At the LAK on r2SCAN geometries level, a Zn atom (neighbours O at 1.90, 1.97, 2.01 and 2.15 Å; nearest metal Zn at 2.70 Å; 2.72 Å from the defect) at an O vacancy (charge +2; the missing O was bonded to 4 Zn; nearest metals Zn at 1.7 Å, Zn at 2.4 Å, Zn at 2.7 Å, Zn at 2.9 Å and In at 3.1 Å) in a-InZnO (In:Zn = 1:5) (remark: such values missed their lab check; a learned potential made the glass; includes a lasting rearrangement of the glass) shows a nuclear quadrupole coupling constant C_Q of ⁶⁷Zn of -25.7 MHz and an asymmetry parameter η of the electric field gradient tensor of 0.71.

At the TASK on r2SCAN geometries level, hexagonal SiC (4H, P6₃mc) with 3.0×10²¹ S atoms/cm³ occupying 6.25% of the Si positions (uncharged dopants in a regular array, each on a quasi-cubic site next to 4 carbon atoms, r2SCAN lattice as before doping, mirror-only site symmetry, SOC ignored) (remark: not checked against measurements) shows an energy shift of the top of the valence band on doping, with the cores of the host atoms lined up of 0.025 eV, a spectral weight retained by the valence band edge of 81 %, a S-projected weight of the valence-band edge of 3.6 %, a ΔE_CBM (doped minus undoped, host cores aligned) of -0.064 eV, a retained spectral weight at the conduction band minimum (CBM) of 87 % and a fraction of the conduction band edge state on sulfur of 12 %.

According to harmonic transition-state theory on optB88-vdW//rev-vdW-DF2, CHOH* → CH* + OH* on the Si/Ti-terminated C54-TiSi2(131) surface, indexed with a < b < c (remark: the same calculation in rev-vdW-DF2 missed its lab check on barriers) has a base-10 logarithm of the forward reaction rate constant in s⁻¹ at 200 °C of 11.7, a base-10 logarithm of the forward reaction rate constant in s⁻¹ at 300 °C of 12.0, a base-10 logarithm of the forward reaction rate constant in s⁻¹ at 400 °C of 12.2 and a log10 kb (s⁻¹ per site, unit coverages) at 300 °C of -5.5.

According to RPBE//r2SCAN+rVV10, the reaction Li(N2H4)* + F* → Li vacancy + LiF(N2H4)(g) at a top Li atom (originally bonded to 5 F) on LiF(100) (1.18 nm² cell) (remark: not checked against measurements) has an E_des(etch product) of 2.42 eV.

At the r2SCAN+rVV10 level, the ligand transfer F* + BBr3 → Br* + BFBr2, which hands Br to a top Al atom (originally bonded to 4 F and 2 O) on amorphous AlOF (1.39 nm² cell) (remark: one site of one small amorphous model; the saddle may be that of another motion; the starting site has a lower form) shows a ZPE(TS) − ZPE(adsorbed state) of -0.02 eV and a difference in zero-point vibrational energy between the transition state and the separated reactants of 0.01 eV.

At the r2SCAN+rVV10 level, a gain peak (mostly the symmetric Ge-H stretch of GeH2 bonded to two Ge) in the infrared difference spectrum (after less before, reacting groups only, field normal to the surface, 20 cm-1 line width) of the step Ge2H6(g) → Ge2H5* + H* (at the two atoms of one dimer (bare Si and bare Ge)) on clean 2×1-reconstructed Si(001) surface (lateral cell size 2.4 nm²) (remark: the product may have lower forms) shows an ω_harm of 2106 1/cm.

At the B3LYP-D4/C-PCM level, the aqueous cleavage of the Si-C bond of Si(OH)3-CH2F (a cluster model of a low-k film, as made or after a plasma) by HF (3 further explicit waters, etchant at 1 mol/L, associative path) (remark: this method missed its lab check) shows a free-energy increase ΔG at 25 °C between the two states identified by ωB97M-V as setting the barrier of 166.8 kJ mol⁻¹.

At the HSE06 level, a Rh-for-Ga substitution (Rh_Ga) in hexagonal GaN (charge 0, spin 1, about C3v symmetry, nucleus: N with 3 Ga at 1.96 Å and 1 Rh at 1.99 Å, 1.99 Å from the atom with the most spin) shows a site-projected net spin of p character (PAW sphere) of -0.011 electrons.

According to PBEsol, Co substituting for Ti at the coincidence interface of C54 TiSi2(001) with Ti-terminated TiN(111) (interfacial area of 1.38 nm² per solute, 7:19 surface-cell matching, rotated 4.2°, strains of -3.1% and -3.6% applied to TiN, a the shortest and c the longest lattice axis) (remark: the same calculation in r2SCAN missed its lab check; an idealized interface, with no sites tried inside the TiN; the host has moments that may be an artifact; the interface was relaxed in a higher electronic state; the fracture surfaces are metastable; the conductor would break within itself first) has a free-surface minus interface segregation energy per solute atom (Rice-Wang, negative = embrittling), with the solute on the TiSi2 fracture surface of -0.24 eV.

At the r2SCAN+rVV10//rev-vdW-DF2 level, solid C4H14B2Cl6N2Si2 (SMILES C[Si](C)(Cl)[NH+]1[B-](Cl)(Cl)[NH+]([Si](C)(C)Cl)[B-]1(Cl)Cl) (orthorhombic molecular crystal in Pbca with 4 formula units in the unit cell) (remark: the same calculation in rev-vdW-DF2 missed its lab check on differences between like compounds; melting and decomposition are ignored) shows a log10 of the 25 °C saturation vapor pressure in Pa of -3.3, a log10 of the 100 °C saturation vapor pressure in Pa of 0.7, a log10 of the 150 °C saturation vapor pressure in Pa of 2.6, a log10 of the 200 °C saturation vapor pressure in Pa of 4.1 and a T_sub(P_vap = 1 Torr) of 408 K.

According to DD-RSH-CAM, Pd in an interstitial position (Pd_i) in tetragonal perovskite BaO3Ti (remark: the perfect host is probably unstable at 0 K; a lower state may be missing; this method missed its lab check on levels) has a zero-phonon line energy E_ZPL for capture of a hole by the defect with charge +1 of 3.40 eV, a relaxation energy for hole capture in charge state +1 of 1.42 eV, a mean phonon energy ħω for hole capture at q = +1 of 65 meV, a lower-bound Huang-Rhys factor for capture of a hole by the defect with charge +1 of 21.9, a classical barrier for nonradiative hole capture in charge state +1 of 0.69 eV and an emission peak energy for radiative hole capture in charge state +1 of 1.98 eV.

At the G0W0@ωB97X-D3(BJ)//ωB97X-D3(BJ) level, gaseous [InI3]2 (name: indium triiodide dimer) (remark: not checked against measurements) shows a vertical ionization energy from occupied level 2 (counted from the HOMO, degenerate levels as one) of 9.8 eV, a vertical ionization energy from occupied level 3 (counted from the HOMO, degenerate levels as one) of 10.1 eV, a vertical ionization energy from occupied level 4 (counted from the HOMO, degenerate levels as one) of 10.3 eV, a vertical ionization energy from occupied level 5 (counted from the HOMO, degenerate levels as one) of 10.7 eV, a vertical ionization energy from occupied level 6 (counted from the HOMO, degenerate levels as one) of 10.8 eV and a vertical ionization energy from occupied level 7 (counted from the HOMO, degenerate levels as one) of 11.2 eV.

According to HSE06, a Ge vacancy near the SiO2/relaxed Si0.25Ge0.75(001) interface (6.1 Å into Si0.25Ge0.75 from interface 2, local environment 3 Ge + 1 Si) (remark: one site in one model) has a total spin magnetic moment (q = -4) of 0.00 μB and a minimum germanium–germanium separation across the vacancy in the -4 charge state of 3.05 Å.

According to HSE06 ΔSCF on r2SCAN+rVV10 geometries, a Si atom (bonded to 3 I, and to O of the surface) of intact adsorbed SiI4 on hydroxylated monoclinic HfO2(-111), with 2.3 terminal OH and 2.3 bridging OH per nm² (coverage 0.76 per nm²) (remark: its lab check passed, but had no case like this; partly dissociated, with a bond stretched by over 18%; at best metastable, as a reacted form is lower) has a Si 2p3/2 binding energy (referenced to the vacuum level of the adsorbate-free surface, calibrated to one measured line) of 107.96 eV.

According to r²SCAN, a Hf–Si defect pair (Hf_La–Si_La) in A-type La2O3 (charge +2, at a 4-fold site of O, C1 but nearly Cs symmetry, atom: the defect's Si, with 4 O as neighbours) has an Einstein frequency along the stiffest axis (all other atoms fixed) of 664 1/cm, an Einstein-oscillator wavenumber ν̃_E for one atom vibrating along its second-stiffest axis in an otherwise rigid lattice of 625 1/cm and an Einstein wavenumber along the softest principal axis (all other atoms fixed) of 568 1/cm.

According to r²SCAN, HfO2 in the orthorhombic Pbcn structure with 6.25% Tm on the cation sublattice and 1.56% charge-compensating vacancies on the O sublattice (0 GPa, Hf30Tm2O63 quasirandom supercell, single configuration) (remark: not checked against measurements) has a shortest pseudocubic lattice parameter of 4.936 Å, an intermediate pseudocubic lattice constant of 5.234 Å and a longest pseudocubic axis of 5.721 Å.